Compound	Symmetry	Theory	Energy of formation [eV per atom]
orthorhombic ZnAuPd14	No. 38	r2SCAN	-0.1